Q: What does HISS give for Na4Ni5Pd (space group Cm, monoclinic)?
A: The calculated band gap is 0.0 eV.

In the lab, Mg0.2Zn0.8O (alloy, wurtzite, P63mc) shows an optical gap of 3.75 eV (film, 300 K, nominal composition, Mg fraction 0.1725 by EDX, Tauc plot of absorption).
Task: estimate the HSE06 hybrid DFT result for ordered Mg0.2Zn0.8O (space group I-4m2, tetragonal).
Answer: calculated band gap 2.8 eV

Task: estimate the rev-vdW-DF2 result for TaNbTiSnS8 (space group P-1, triclinic).
Answer: calculated band gap 0.0 eV

Task: estimate the HSE06 hybrid DFT result for CsYW2O8 (space group P-3m1, trigonal).
Answer: calculated band gap 6.2 eV